Calculations on perovskite-type SrHfO3 co-doped on the Hf sublattice with 1 Mg and 1 W per 8 formula units (zero-stress geometry in P-1, lowest-energy atomic arrangement found, axes chosen so that apc ≤ bpc ≤ cpc) with PBEsol (remark: the same calculation in r2SCAN+rVV10 missed its lab check) yield a soft-mode frequency along a of 75 cm-1, a soft-mode frequency along b of 74 cm-1, a soft-mode frequency along c of 129 cm-1, a soft-mode share of the ionic permittivity along a of 0.17, a soft-mode share of the ionic permittivity along b of 0.11 and a soft-mode share of the ionic permittivity along c of 0.18.
With LDA, we obtain for perovskite SrZrO3 with 1 Mg for Zr and 1 O vacancy in 8 formula units (lowest arrangement found, stress-free, space group P1, pseudocubic axes a ≤ b ≤ c) (remark: the same calculation in r2SCAN+rVV10 missed its lab check) a soft-mode frequency along a of 137 cm-1, a soft-mode frequency along b of 210 cm-1, a soft-mode frequency along c of 221 cm-1, a soft-mode share of the ionic permittivity along a of 0.06, a soft-mode share of the ionic permittivity along b of 0.10 and a soft-mode share of the ionic permittivity along c of 0.13.
With r²SCAN+rVV10, we obtain for perovskite-type CaTiO3 co-doped on the Ti sublattice with 1 Zn and 2 Nb per 8 formula units (minimum-energy configuration among those sampled, fully optimized, P1 symmetry, a ≤ b ≤ c in pseudocubic notation) (remark: this method missed its lab check; the cell is polar, so this may be a frozen ferroelectric's response) a soft-mode frequency along a of 78 cm-1, a soft-mode frequency along b of 63 cm-1, a soft-mode frequency along c of 63 cm-1, a soft-mode share of the ionic permittivity along a of 0.34, a soft-mode share of the ionic permittivity along b of 0.25 and a soft-mode share of the ionic permittivity along c of 0.18.
With PBEsol, we obtain for the Ruddlesden–Popper (RP) compound Ba5Zr4O13 (cell and ions fully relaxed at 0 GPa, C2/c, Ruddlesden-Popper prototype axes ordered a ≤ b) (remark: the same calculation in r2SCAN+rVV10 missed its lab check; its symmetry isn't settled) a soft-mode frequency along a of 96 cm-1, a soft-mode frequency along b of 96 cm-1, a soft-mode frequency along c of 120 cm-1, a soft-mode share of the ionic permittivity along a of 0.12, a soft-mode share of the ionic permittivity along b of 0.12 and a soft-mode share of the ionic permittivity along c of 0.41.
With LDA, we obtain for rock-salt SrO with 2 Ba for Sr in 16 formula units (one quasi-random cell, stress-free, space group Fmmm, pseudocubic axes a ≤ b ≤ c) (remark: the same calculation in r2SCAN+rVV10 missed its lab check) a soft-mode frequency along a of 178 cm-1, a soft-mode frequency along b of 178 cm-1, a soft-mode frequency along c of 174 cm-1, a soft-mode share of the ionic permittivity along a of 0.28, a soft-mode share of the ionic permittivity along b of 0.28 and a soft-mode share of the ionic permittivity along c of 0.62.
Calculations on TiO2:S (rutile, 1 S_O in 16 f.u.) (stress-free, space group Fmm2, the ideal rutile cell's axes a ≤ b) with PBEsol (remark: the same calculation in r2SCAN+rVV10 missed its lab check; the rutile cell can't hold a distortion that may lower it; the cell is polar, so this may be a frozen ferroelectric's response; undoped rutile TiO2 comes out much too soft) yield a soft-mode frequency along a of 36 cm-1, a soft-mode frequency along b of 36 cm-1, a soft-mode frequency along c of 44 cm-1, a soft-mode share of the ionic permittivity along a of 0.70, a soft-mode share of the ionic permittivity along b of 0.70 and a soft-mode share of the ionic permittivity along c of 0.67.
Calculations on perovskite SrZrO3 with 2 substitutional Nb_Zr and 1 V_Sr in 8 formula units (minimum-energy configuration among those sampled, fully optimized, P1 symmetry, a ≤ b ≤ c in pseudocubic notation) with PBEsol (remark: the same calculation in r2SCAN+rVV10 missed its lab check; the cell is polar, so this may be a frozen ferroelectric's response) yield a soft-mode frequency along a of 198 cm-1, a soft-mode frequency along b of 88 cm-1, a soft-mode frequency along c of 88 cm-1, a soft-mode share of the ionic permittivity along a of 0.12, a soft-mode share of the ionic permittivity along b of 0.12 and a soft-mode share of the ionic permittivity along c of 0.13.